ordered Hf0.5Zr0.5Rh (space group Cmcm) by r²SCAN -> minimum hafnium–rhodium bond distance d_min 2.68 Å, minimum zirconium–rhodium bond distance d_min 2.71 Å
RbLi2PuBr6 (space group R3) by r²SCAN+rVV10 -> minimum lithium–bromine bond distance d_min 2.68 Å, minimum plutonium–bromine bond distance d_min 2.88 Å, minimum rubidium–bromine bond distance d_min 3.26 Å
Ba2TmMoO6 (space group I4/mmm) by r²SCAN+U -> minimum molybdenum–oxygen bond distance d_min 1.91 Å, minimum thulium–oxygen bond distance d_min 2.19 Å, minimum barium–oxygen bond distance d_min 2.94 Å
Cs2RbScBi2 (space group Ibam) by r²SCAN+rVV10 -> minimum scandium–bismuth bond distance d_min 2.96 Å, minimum rubidium–bismuth bond distance d_min 3.65 Å, minimum cesium–bismuth bond distance d_min 3.92 Å